Simulation summary

## amorphous InGaZnO4 of low density (5.24 g/cm³), O atom (neighbours Ga at 1.82 Å (which has 4 O), In at 2.10 Å (4 O), In at 2.12 Å (5 O); 3.36 Å from the defect) at an O vacancy with one H 3.8 Å away (charge 0; as H on metal; the missing O was bonded to 1 In and 2 Zn; the metals nearest to the vacant site are Zn at 1.8 Å, In at 1.9 Å, Zn at 2.1 Å, Zn at 2.5 Å and Zn at 3.2 Å)
LAK on r²SCAN geometries results
remark: not checked against measurements; a learned potential made the glass; this form is never the stable one in HSE06
¹⁷O isotropic hyperfine coupling constant: -57.2 MHz
¹⁷O HFC tensor principal value of least magnitude: -46.8 MHz
oxygen-17 principal hyperfine parameter A of intermediate magnitude: -47.0 MHz
¹⁷O hyperfine tensor eigenvalue of greatest magnitude: -77.7 MHz